Computed values

Crystal; Space group; Case; Functional; Remark; Result; expt.
Mg-Sc-Cu compound Mg2ScCu3; P4/mmm, tetragonal; -; GGA-PBEsol; -; formation enthalpy -0.13 eV/atom; -
ordered AgInSe1.5S0.5; Pm, monoclinic; +2% uniaxial strain along [010]; OFR2; -; mean atomic volume 26.8 A^3/atom; -
Pt-Ru compound PtRu3; Pm-3m, cubic; on the lattice of PtCu3; r²SCAN; -; "λ 0.447; electronic MFP λe (T = 300 K) 8.531 nm"; -
barium cobalt iridium oxide BaCoIrO6; P312, trigonal; -; DFT-LDA; -; mean atomic volume 13.4 A^3/atom; -
B4N2AsP; Pm, monoclinic; -; HSEsol; doubtful; calculated energy gap 0.34 eV; -
magnesium copper indium sulfide Mg2CuInS4; I-42m, tetragonal; -; DFT-LDA; doubtful; total (electronic + ionic) dielectric constant 8.8; -
SrSbPO6; P312; -; LAK; -; electron effective mass m* 0.45 m_0; -
Mo-Cu compound MoCu3; P4/mmm, tetragonal; on the lattice of TaCu3; GGA-PBEsol; -; "e-ph resistivity at room temperature (I ∥ ab) 13.89 μΩ cm; λ 0.550; electronic MFP λe (T = 300 K) 6.208 nm"; -
ordered Sc0.5In0.5N; P4/nmm, tetragonal; -; GGA-PBEsol; without LO-TO splitting; ω_max(Γ) 587 cm^-1; -
ordered Cs0.25Rb0.25Li0.5Cl; Amm2, orthorhombic; -; r²SCAN; -; electron effective mass m* 0.45 m_0; -
ordered Cs0.5K0.5MgSb0.25As0.75; I4mm, tetragonal; -0.75% biaxial strain in the (001) plane; r²SCAN; without LO-TO splitting; ω_max(Γ) 319 cm^-1; -
rock-salt cadmium(II) selenide; -; -; vdW-DF3-opt1; -; calculated energy gap 0.00 eV; CdSe (hexagonal, P63mc): band gap 1.75 eV